Computed values

crystal	system	method	remark	result
gaseous Hf(NMe2)(OEt)⁻	doublet, anion of: (dimethylamido)(ethoxo)hafnium	ωB97X-D3(BJ)	more diffuse functions might bind the anion more	q_Hirshfeld(Hf) -0.20 e; dimethylamido ligand charge (Hirshfeld) -0.42 e; q_Hirshfeld(OEt) -0.38 e; Hirshfeld spin population on the Hf atom 0.97; Hirshfeld spin pop. on NMe2 0.03; Hirshfeld spin on the OEt group 0.01
gaseous HfCl(NH3)⁺	singlet, cation of: amminechlorohafnium	ωB97X-D3(BJ)	-	q_Hirshfeld(Hf) 0.71 e; q_Hirshfeld(Cl) -0.09 e; sum of Hirshfeld atomic charges over the NH3 ligand 0.38 e
gaseous HfCl2Br2	name: dibromodichlorohafnium	ωB97X-D3(BJ)	-	q_Hirshfeld(Hf) 0.59 e; Hirshfeld partial charge on each chlorine atom -0.16 e; Hirshfeld partial charge on each bromine atom -0.14 e
gaseous HfBr4	name: hafnium tetrabromide	ωB97X-D3(BJ)	-	q_Hirshfeld(Hf) 0.53 e; Hirshfeld partial charge on each bromine atom -0.13 e
gaseous HfCp(NMe2)3⁺	doublet, cation of: (cyclopentadienyl)tris(dimethylamido)hafnium	ωB97X-D3(BJ)	-	q_Hirshfeld(Hf) 0.63 e; Hirshfeld charge of the cyclopentadienyl ligand 0.11 e; lowest Hirshfeld group charge among the N(CH3)2 ligands -0.07 e; most positive Hirshfeld fragment charge of a dimethylamido (NMe2) ligand 0.37 e; Hirshfeld spin population on the Hf atom -0.01; cyclopentadienyl ligand spin population from Hirshfeld analysis 0.05
gaseous Hf(OiPr)2⁻	doublet, anion of: diisopropoxohafnium	ωB97X-D3(BJ)	-	q_Hirshfeld(Hf) -0.16 e; Hirshfeld charge on each isopropoxo ligand -0.42 e; Hirshfeld spin population on the Hf atom 0.99; Hirshfeld spin population on each isopropoxo ligand 0.01
gaseous Hf(MeCp)2Me(OMe)⁺	doublet, cation of: methoxo(methyl)bis(methylcyclopentadienyl)hafnium	ωB97X-D3(BJ)	-	q_Hirshfeld(Hf) 0.62 e; least positive Hirshfeld charge on one methylcyclopentadienyl ligand 0.14 e; most positive Hirshfeld charge on one methylcyclopentadienyl ligand 0.15 e; Hirshfeld charge of the methyl ligand 0.23 e; total Hirshfeld charge of the OCH₃ ligand -0.15 e; Hirshfeld spin population on the Hf atom 0.16
gaseous HfS2⁺	doublet, cation of: hafnium disulfide	ωB97X-D3(BJ)	-	q_Hirshfeld(Hf) 1.12 e; Hirshfeld partial charge on each sulfur atom -0.06 e; Hirshfeld spin population on the Hf atom -0.07; Hirshfeld spin on each S 0.53
gaseous HfF(NH2)⁻	doublet, anion of: amidofluorohafnium	ωB97X-D3(BJ)	-	q_Hirshfeld(Hf) -0.29 e; q_Hirshfeld(F) -0.36 e; Hirshfeld group charge q(NH2) of the amido ligand -0.34 e; Hirshfeld spin population on the Hf atom 0.99; Hirshfeld spin population on the F atom 0.00; Hirshfeld spin population of the amido group 0.01
gaseous HfCpH3	name: (cyclopentadienyl)trihydridohafnium	ωB97X-D3(BJ)	-	q_Hirshfeld(Hf) 0.56 e; Hirshfeld charge of the cyclopentadienyl ligand 0.05 e; Hirshfeld charge on each terminal H atom bonded to the central Hf -0.20 e
gaseous HfBr2⁺	doublet, cation of: hafnium dibromide	ωB97X-D3(BJ)	-	q_Hirshfeld(Hf) 0.94 e; Hirshfeld partial charge on each bromine atom 0.03 e; Hirshfeld spin population on the Hf atom 0.97; Hirshfeld spin on each Br 0.01
gaseous Hf(NMe2)2(OiPr)	name: bis(dimethylamido)(isopropoxo)hafnium	ωB97X-D3(BJ)	-	q_Hirshfeld(Hf) 0.55 e; Hirshfeld charge q(NMe2) of each dimethylamido ligand -0.17 e; Hirshfeld partial charge of the isopropoxo ligand -0.21 e; Hirshfeld spin population on the Hf atom 0.93; Hirshfeld spin population per dimethylamido ligand 0.02; OiPr spin population (Hirshfeld) 0.02
gaseous HfFCl2⁺	singlet, cation of: dichlorofluorohafnium	ωB97X-D3(BJ)	-	q_Hirshfeld(Hf) 1.23 e; q_Hirshfeld(F) -0.18 e; Hirshfeld partial charge on each chlorine atom -0.02 e
gaseous HfH3Cl⁺	doublet, rearranged, cation of: chlorotrihydridohafnium	ωB97X-D3(BJ)	-	q_Hirshfeld(Hf) 0.96 e; lowest Hirshfeld (stockholder) charge at any one hydrogen centre -0.11 e; highest Hirshfeld charge on any H atom 0.10 e; q_Hirshfeld(Cl) -0.04 e; Hirshfeld spin population on the Hf atom 0.94; least positive Hirshfeld spin population of any hydrogen atom 0.01
gaseous HfF4(thf)⁺	doublet, in loosely held pieces, cation of: tetrafluoro(tetrahydrofuran)hafnium	ωB97X-D3(BJ)	-	q_Hirshfeld(Hf) 1.09 e; lowest Hirshfeld (stockholder) charge at any one fluorine centre -0.26 e; highest Hirshfeld charge on any F atom -0.24 e; Hirshfeld spin population on the Hf atom 0.00; Hirshfeld spin on each F 0.00
gaseous HfCp2Br2⁺	doublet, cation of: dibromobis(cyclopentadienyl)hafnium	ωB97X-D3(BJ)	-	q_Hirshfeld(Hf) 0.47 e; least positive Hirshfeld charge on one cyclopentadienyl ligand 0.35 e; most positive Hirshfeld charge on one cyclopentadienyl ligand 0.41 e; Hirshfeld partial charge on each bromine atom -0.12 e; Hirshfeld spin population on the Hf atom 0.00; lowest Hirshfeld spin population on one cyclopentadienyl ligand 0.36